Calculated properties

HSE06-D3(BJ)//r²SCAN+rVV10 predicts that bis(2,4-dimethylpentadienyl)ruthenium adsorbed on AlN(0001), with NH2 on three in four of the top Al atoms and NH3 on the rest (1.00 nm² cell) (remark: not checked against measurements; the polar slab has an unscreened field) has a ΔE$_{ads}$ for the molecularly adsorbed state (negative = stable) of -0.73 eV.
scalar-relativistic r²SCAN gives the sodium–chlorine neutral-atom pair in isolation (lowest state found, referenced to the free atoms) (remark: not checked against measurements) an interatomic potential at 0.9 Å of 68.25 eV, an interatomic potential at 1 Å of 46.27 eV, an interatomic potential at 1.1 Å of 32.34 eV, an interatomic potential at 1.2 Å of 22.71 eV, an interatomic potential at 1.3 Å of 15.44 eV and an interatomic potential at 1.4 Å of 9.749 eV.
r²SCAN predicts that polar orthorhombic (Pca21) ZrO$_{2}$ with Sn on 12.5% of the cation sites (zero stress, single Zr$_{28}$Sn$_{4}$O$_{64}$ SQS, lowest-energy unconstrained switching path found, 32 f.u. reversed) (remark: not checked against measurements; the saddle is unconfirmed) has an energy barrier for polarization reversal of 24.9 meV per formula unit.
RPBE//r²SCAN+rVV10 gives the reaction PH2C(CH3)3(g) → PHC(CH3)3* + H* (dissociative adsorption) at the two atoms of one dimer (bare Si and bare Si) on adsorbate-free Si(001)-(2×1) (cell cross-section 2.36 nm² parallel to the surface) (remark: r2SCAN+rVV10 missed its lab check on barriers) an E$_{a}$ from the adsorbed state of 0.58 eV, an energy of the transition state above the separated reactants of -0.16 eV and an E$_{a}$,rev of 1.20 eV.
r²SCAN gives defect complex V_O + 2 F near the heterointerface of an amorphous HfO$_{2}$ film on amorphous In$_{3}$GaZn$_{2}$O$_{8}$ (d$_{int}$ = 0.1 Å (in a-HfO$_{2}$, from interface #1)) (remark: one site in one model; a lower structure may be missing; not checked against measurements) an E$_{reaction}$ (passivation, F$_{2}$ reservoir) at E$_{F}$ = E$_{midgap}$ of amorphous In$_{3}$GaZn$_{2}$O$_{8}$, negative for exothermic of -6.16 eV and a reaction energy of defect + 2 HF → passivated defect + H$_{2}$ (negative if exothermic), Fermi level at mid-gap of amorphous In$_{3}$GaZn$_{2}$O$_{8}$ of -0.53 eV.
r²SCAN+rVV10 predicts that wurtzite-type AlN with lanthanum on 16.7% of the cation sites, segregated to every second (0001) plane (fully relaxed Al$_{40}$La$_{8}$N$_{48}$ supercell) has a calculated density of 4.163 g/cm^3, an effective polar optical phonon frequency in the plane normal to c of 517 cm^-1 and a c-axis effective polar phonon wavenumber of 517 cm^-1.
HSE06//r²SCAN+rVV10 predicts that the removal of one surface atom as GeHBr(g) on Ge(100) slab with HBr uptake of 4.7 molecules per square nanometre, built from the bare p(2×2) surface with buckled dimers (simulation cell with a 1.28 nm² cross-section parallel to the surface) (remark: not checked against measurements; a rebuilt layer, which a real surface needn't reach; an upper bound) has an energy required for removal at the least strongly held site found, any ligands being taken from the surface of 2.78 eV.
PBEsol gives AlN in the NaCl (B1) structure with 12.5% germanium on the metal sites and compensating metal vacancies on 4.17% of them (relaxed lattice parameters and positions (zero stress), one Al$_{40}$Ge$_{6}$N$_{48}$ SQS, no configurational averaging) (remark: not checked against measurements) an a-axis lattice constant of 4.062 angstrom.
CCSD(T)//ωB97X-D3(BJ) gives the gas-phase dissociative ionization e⁻ + PF2Cl → PFCl⁺ + F + 2 e⁻ (remark: not checked against measurements) a thermochemical threshold at 0 K of 13.99 eV.
rev-vdW-DF2//r²SCAN+rVV10 gives the reaction Ru(cymene)(chd) → Ru(cymene)* + chd (Ru(cymene)(chd) = (1,3-cyclohexadiene)(p-cymene)ruthenium) on amorphous WO$_{3}$ slab with a surface OH density of 4.1 per nm², modeling the native oxide on tungsten (cell footprint 1.46 nm²) (remark: r2SCAN+rVV10 missed its lab check on barriers; a lower path may exist; from a constrained structure, not a true saddle; one patch of a glass that a learned potential made) a saddle-point energy relative to the isolated reactants of 0.90 eV.
r²SCAN-D4//ωB97X-D3(BJ) predicts that the gas-phase dissociative ionization e⁻ + CuCp(CNMe) → CuCp + CNMe⁺ + 2 e⁻ (CNMe: methyl isocyanide) (remark: not checked against measurements) has a thermochemical threshold at 0 K of 13.77 eV.
LAK ΔSCF on r²SCAN geometries predicts that an O atom (neighbours Zn at 1.83 Å (which has 3 O), Zn at 1.92 Å (4 O), In at 2.10 Å (4 O); 3.96 Å from the defect) at an O vacancy holding one H (charge -1; as H on metal; the missing O was bonded to 3 In and 1 Zn; nearest metals Zn at 1.9 Å, In at 2.2 Å, In at 2.6 Å, In at 3.1 Å and Zn at 3.7 Å) in amorphous In-Ga-Zn-O (In:Ga:Zn = 1:1:2) (remark: not checked against measurements; a learned potential made the glass; metals trap two of the electrons, and in HSE06 such forms are almost never as stable as charge +1; includes a lasting rearrangement of the glass; without the cell's charged background, about 0.2 eV higher per unit of positive charge) has an O 1s core-level shift (CLS) from the mean O binding energy in the pristine film of -1.04 eV.
rev-vdW-DF2 predicts that substitutional W at the Zr site 1.1 Å below the Si-terminated ZrSi$_{2}$(021) surface (axes c < a < b) has a height of the tungsten atom over the uppermost atoms of the pristine surface of -1.40 angstrom, an off-center displacement of W of 0.31 angstrom, a nearest-neighbor W–Si distance of 2.53 angstrom, a QTAIM charge of W of 0.25 e and a maximum atomic displacement d$_{max}$ in the host of 0.28 angstrom.
r²SCAN predicts that a B–vacancy defect pair (B$_{\mathrm{Ge}}$–V$_{\mathrm{Si}}$) in zincblende SiGe (alloy with ordered site occupancy, spin-only moment 1 μ_B at charge state 0, 2 μ_B at charge state -1) (remark: the spin is unsure; from an extrapolated curve; such barriers missed their lab check, and real ones can be far lower) has an electron capture barrier E$_{b}$ (classical, CCD, initial charge state q = 0) of 0.48 eV.
PBEsol gives Te-substituted anatase TiO$_{2}$ (4 Te on Ti sites per 8 formula units) (single SQS, zero stress, space group P1, ideal anatase axes with a ≤ b) (remark: not checked against measurements; the anatase cell is partly reconstructed; functionals give different forms of the anatase cell) an a-axis lattice constant of 3.636 angstrom, a b-axis length of 3.945 angstrom, a length of lattice vector c of 11.572 angstrom, a cell volume per formula unit of 41.04 Å^3 and a maximum absolute deviation of the lattice angles α, β, γ from 90° of 7.5 °.
r²SCAN + T-matrix and Boltzmann transport predicts that Ga-site Fe in GaN (charge q = 0, 2S = 5, direction-averaged) (remark: this method missed its lab check; leaves out scattering by the defect's spin or reorientation) has a defect concentration for a 10% reduction in lattice thermal conductivity at 300 K of 1e+20 cm⁻³.
r²SCAN ΔSCF predicts that a Sn–vacancy defect pair (Sn$_{\mathrm{Ga}}$–V$_{\mathrm{O}}$) in InGaZnO$_{4}$ (P2/m) (Ga and Zn ordered in rows, charge +1, on the O site with 2 Ga at 1.88 to 2.15 Å and 2 Zn at 1.97 Å, atom: O with 1 Ga at 1.86 Å, 2 Zn at 2.01 to 2.02 Å and 1 Sn at 2.25 Å, 2.3 Å from the defect) (remark: such values missed their lab check) has an O 1s XPS chemical shift vs. the equivalent site in the defect-free crystal of 0.58 eV, an O 1s BE shift referenced to the mean over O sites in the pristine host of 0.65 eV, an O 1s initial-state CLS vs. the equivalent site in defect-free bulk of 0.75 eV and a final-state relaxation contribution to the O 1s BE shift from the perfect-lattice value at the same site of -0.17 eV.
PW6B95-D3(BJ)//ωB97X-D3(BJ) predicts that the gas-phase reaction Hf(N(CH3)2)3Cp + cyclo[CH2SiH2CH2SiH2] → Hf(CH2SiH2CH2SiH2N(CH3)2)(N(CH3)2)2Cp (second reactant: a molecular model of a carbosilane ring of two Si; surface modeled: a low-k organosilicate) (remark: not checked against measurements) has a reaction enthalpy ΔH$_{r}$ (298 K) of -66.2 kJ mol⁻¹.
ωB97M-V//ωB97X-D3(BJ) predicts that the gas-phase dissociation CFCl → CCl + F (remark: not checked against measurements) has a bond strength (BDE, 0 K) of 5.02 eV.
LDA gives wurtzite Al$_{0.75}$Sc$_{0.25}$N alloyed with B at 8.33% of the cation sites ((0001) thin film under +1% biaxial strain, one quasirandom Al$_{32}$Sc$_{12}$B$_{4}$N$_{48}$ supercell) (remark: not checked against measurements) a c-axis longitudinal speed of sound under open-circuit conditions of 8.90 km s⁻¹.
optB88-vdW//rev-vdW-DF2 gives the reaction Al(CH3)F* → Al(CH3)* + F* on Mo(110) (remark: the same calculation in rev-vdW-DF2 missed its lab check) an activation energy (E$_{a}$) relative to the adsorbed reactant state of 0.44 eV.
PBEsol gives wurtzite Al0.75Sc0.25N with B on 4.17% of the cation sites (stress-free, one quasi-random Al34Sc12B2N48 cell, uniform polarization reversal through the layered hexagonal structure) (remark: not checked against measurements) an energy barrier for polarization reversal of 96.3 meV per formula unit and a ΔE between final and initial polarization states, E$_{final}$ − E$_{initial}$, with dopants kept on their original sites of 0.3 meV per formula unit.
PBEsol predicts that Pt$_{2}$CuIn (P4/mmm) (remark: not checked against measurements) has a resistivity–mean free path product for transport along a, constant-λ approximation of 18.5 ×10⁻¹⁶ Ω m², a ρλ along the c axis at constant λ of 11.5 ×10⁻¹⁶ Ω m² and a ρλ averaged over directions at constant λ of 15.4 ×10⁻¹⁶ Ω m².
scalar-relativistic MP2 gives the sodium–cadmium neutral-atom pair in isolation (lowest state found, referenced to the free atoms) (remark: not checked against measurements) an interatomic potential at 0.2 Å of 9638.9 eV, an interatomic potential at 0.25 Å of 5922.4 eV, an interatomic potential at 0.3 Å of 3893.1 eV, an interatomic potential at 0.35 Å of 2711.4 eV, an interatomic potential at 0.4 Å of 1949.5 eV and an interatomic potential at 0.45 Å of 1411.3 eV.
r²SCAN ΔSCF predicts that an O atom (neighbours Zn at 1.84 Å (which has 4 O), In at 2.10 Å (5 O), In at 2.13 Å (5 O); 3.04 Å from the defect) at an O vacancy holding one H (charge +1; as H on metal; the missing O was bonded to 2 In and 2 Zn; nearest metals Zn at 1.9 Å, In at 2.1 Å, In at 2.9 Å, Zn at 3.1 Å and Ga at 3.1 Å) in amorphous In-Ga-Zn-O (In:Ga:Zn = 3:1:2) (remark: not checked against measurements; a learned potential made the glass; without the cell's charged background, about 0.2 eV higher per unit of positive charge) has an O 1s core-level shift (CLS) from the mean O binding energy in the pristine film of -0.61 eV.
r²SCAN+rVV10 gives antipolar orthorhombic (Pbca) Hf0.5Zr0.5O2 with Y on 6.25% of the cation sites and compensating vacancies on 1.56% of the O sites (clamped to the polar phase's (001) plane at +2% biaxial strain, in its own lowest orientation, one quasi-random Hf15Zr15Y2O63 cell) an average effective coordination number of O of 3.4 and a d$_{mean}$(O), bond length of 2.154 angstrom.
ωB97M-V without VV10//ωB97X-D3(BJ) predicts that gaseous AlMe2(OEt) (name: ethoxodimethylaluminium) (remark: not checked against measurements) has a static isotropic electronic polarizability α$_{iso}$ of 12.0 Å^3.
ωB97M-V/SMD//B3LYP-D4 predicts that the Si(OH)$_{3}$-NH$_{2}$ cluster model of silicon nitride at the third transition state of Si–N cleavage by OH⁻(aq) (4 further explicit waters, etchant at 1 mol/L, associative path; at this point: H transfer) has a WBI(Si–N_leaving) of 0.38, a partial charge on the central Si from IAO population analysis of 1.84 e and a partial charge on the leaving nitrogen from intrinsic atomic orbital analysis of -0.76 e.
PBEsol gives NiGa$_{5}$ (I4/mcm) (structure optimized with r2SCAN) a resistivity–mean free path product for transport along a, constant-λ approximation of 25.2 ×10⁻¹⁶ Ω m², a ρλ along the c axis at constant λ of 10.4 ×10⁻¹⁶ Ω m² and a ρλ product (constant mean free path, from the direction-averaged conductivity) of 17.1 ×10⁻¹⁶ Ω m².
PBE0-D3(BJ)//ωB97X-D3(BJ) predicts that the dipolar dissociation (DD) channel e⁻ + GaH$_{3}$(OH$_{2}$) → H⁻ + [GaH$_{2}$(OH$_{2}$)]⁺ + e⁻ (gas phase) (remark: not checked against measurements) has a thermochemical threshold at 0 K of 8.60 eV.
PBEsol on HSE06 geometries gives Si on Zr's site in monoclinic ZrO2 (P21/c) (charge +1, spin 1/2, about C1 symmetry, nucleus: Zr with 7 O at 2.04 to 2.30 Å, 3.51 Å from the atom with the most spin) (remark: the isotropic part lacks core polarization) an anisotropic component (A∥ − A$_{iso}$)/2 of the ⁹¹Zr hyperfine tensor of -0.44 MHz.
ωB97M-V//r²SCAN+rVV10 predicts that HfCl4 adsorbed on a full inhibitor layer of ethanol (bound by EtOH + OH* → C2H5O* + H2O; 4.1 per nm²) on amorphous TiO2 with 4.1 OH per nm² (1.46 nm² cell) (remark: not checked against measurements; includes a rearrangement of the surface; one patch of a glass that a learned potential made) has a ΔE$_{ads}$ for the molecularly adsorbed state (negative = stable) of -2.01 eV.